Computed values

Calculations on Ti-substituted R3m InGaZnO$_4$ (Zn-site fraction 4%, dopant density 4.9×10²⁰ cm⁻³) (crystal with Ga and Zn in separate layers, periodic array of neutral dopants, at the undoped r2SCAN lattice, no spin-orbit coupling) with LAK on r2SCAN geometries (remark: the same calculation in HSE06 missed its lab check) yield a calculated change in the band gap on doping (between the host-like band edges) of 0.009 eV. With r2SCAN+rVV10 + harmonic transition-state theory on rescaled rev-vdW-DF2 geometries and vibrations, we obtain for F migration (inward) at TaSi$_2$(10$\bar{1}$2) (Si termination) (the most weakly bound atom of an adsorbed layer of 4.9 F atoms/nm² (5 per cell), with the others left on the surface, from its most stable site on the surface to that up to 2.15 Å deep) (remark: not checked against measurements) a log10 of the rate constant in s⁻¹ (200 °C) of -28.7, a log10 of the rate constant in s⁻¹ (300 °C) of -21.6 and a log10 of the rate constant in s⁻¹ (400 °C) of -16.6. Calculations on S on N's site at the perfect basal screw dislocation in AlN (P63mc) (Burgers vector 1/3⟨11-20⟩, line along ⟨11-20⟩, core structure: shuffle set, in the middle of a six-membered ring, one defect per 12.4 Å of line) with HSE06 on r2SCAN geometries (remark: the same calculation in r2SCAN missed its lab check in Si) yield a binding energy to the dislocation (positive if they attract, Fermi level 0.27 eV above the valence band) of 1.23 eV and a binding energy to the dislocation (positive if they attract, Fermi level 5.28 eV above the valence band) of 2.68 eV. Calculations on a Mo interstitial defect in GaN (gallium(III) nitride) (charge +3, spin 3/2, about Cs symmetry, nucleus: Ga with 4 N at 1.82 to 2.21 Å, 1 Mo at 2.48 Å and 1 Ga at 2.62 Å, 2.48 Å from the atom with the most spin) with HSE (remark: the isotropic part lacks core polarization) yield a principal ⁶⁹Ga hyperfine value (smallest in size) of -11.7 MHz, a principal ⁶⁹Ga hyperfine value (middle in size) of -24.0 MHz and a principal ⁶⁹Ga hyperfine value (largest in size) of -26.2 MHz. Calculations on a Mg atom occupying a Sc lattice site in cubic scandium(III) oxide (on the Sc site with 6 O neighbours at a mean 2.12 Å, net spin 2 μB at charge +1 and 1 μB at charge 0) with r²SCAN (remark: the same atoms are lower as another defect; one charge would lose its carrier to a band; from an extrapolated curve; such values missed their lab check) yield a relaxation energy (charge +1, from the geometry of charge 0) of 0.42 eV and a Huang Rhys factor (charge +1, from the geometry of charge 0) of 8.5. With PBEsol ΔSCF on r2SCAN+rVV10 geometries, we obtain for a Zr atom (in a molecule with no bond to the surface; bonded to 4 N) of intact adsorbed Zr(NEtMe)4 on α-cristobalite SiO2(101) with 4.9 single silanols per nm² (coverage 0.61 per nm²) (remark: not checked against measurements; at best metastable, as a reacted form is lower; less sure for a transition metal in a compound) a core-level Zr 3d5/2 binding-energy shift (relative to Zr bonded to 4 N in gaseous Zr(NEtMe)4) of 0.28 eV. With RPBE on rescaled r2SCAN geometries, we obtain for an unsupported Ø 1.18 nm nanowire with [0001] axial orientation, made of MoP (molybdenum monophosphide) (P$\bar{6}$m2) (24 atoms per repeat, as Mo12P12, 300 K, current along the wire) (remark: not checked against measurements; functionals differ widely on its moments) a ballistic conductance (Fermi level shifted by -0.2 eV) of 10.7 G₀, a ballistic conductance (Fermi level shifted by +0.1 eV) of 9.17 G₀ and a ballistic conductance (Fermi level shifted by +0.2 eV) of 9.83 G₀. Calculations on the Ge–Zr complex (Ge$_{\mathrm{Al}}$–Zr$_{\mathrm{Al}}$) in α-aluminium oxide (charge +1, spin 1/2, about C3 symmetry, nucleus: Al with 6 O at 1.83 to 1.98 Å, 3.41 Å from the atom with the most spin, mean of 3 alike) with HSE (remark: this charge is never the stable one; the isotropic part lacks core polarization) yield an isotropic ²⁷Al hyperfine coupling a of 4.24 MHz and an axial ²⁷Al hyperfine coupling b (A∥ = a + 2b) of 0.62 MHz. Calculations on the F–Zn complex (F$_{\mathrm{O}}$–Zn$_{\mathrm{Ga}}$) in beta-gallia (C2/m) (charge +1, spin 1/2, on the Ga site with 4 O at a mean 1.84 Å and the O site with 3 Ga at a mean 1.91 Å, about C1 symmetry, nucleus: F with 1 Zn at 2.02 Å and 2 Ga at 2.07 to 2.10 Å, part of the defect, 3.1 Å from the atom with the most spin) with HSE (remark: in a test radical the isotropic part was over 25% off the all-electron value) yield a principal ¹⁹F hyperfine value (smallest in size) of 2.64 MHz, a principal ¹⁹F hyperfine value (middle in size) of -7.32 MHz, a principal ¹⁹F hyperfine value (largest in size) of -7.82 MHz and a core-polarization part of the isotropic ¹⁹F hyperfine coupling of -1.21 MHz. Calculations on layered hexagonal AlN co-doped with 16.7 cat% Mg and 16.7 cat% Zr, held flat (clamped to the wurtzite phase's (0001) plane at -3% biaxial strain, one quasi-random Al32Mg8Zr8N48 cell) with DFT-LDA (remark: not checked against measurements) yield a lattice constant a of 3.129 Å and a lattice constant c of 4.629 Å. Calculations on an intermediate of the gas-phase reaction Hf(CH3)2Cp2 + Si(OH)3(Si(OH)3) → Hf(Si(OH)3)(CH3)Cp2 + Si(OH)3(CH3) (singlet, whose only reacting bonds are the old Si-Si and the new Si-C; second reactant: a molecular model of an oxygen vacancy, which is an Si-Si bond; surface modeled: silica) with ωB97M-V//ωB97X-D3(BJ) (remark: not checked against measurements) yield an enthalpy at 298 K relative to the separated reactants of -86.4 kJ/mol. Calculations on diffusion of the interstitial N along the coincidence interface of tetragonal MoSi2(110) with Ti-terminated TiN(111) (matched at 4:9 surface cells, rotated by 0.1°, TiN strained by 0.9% and 0.6%) with RPBE (remark: the same calculation in r2SCAN missed its lab check; an idealized interface) yield a migration barrier (along [-111]) of 1.77 eV, a migration barrier (in the plane, perpendicular to [-111]) of 1.77 eV, a migration barrier in the easiest direction minus the bulk's of 0.90 eV and a migration barrier in the easiest direction minus the bulk's, plus the segregation energy of -2.45 eV.